Within r2SCAN+rVV10, BiSbTe2 in #156 is found to have a formation energy from the elements of -0.14 eV/atom.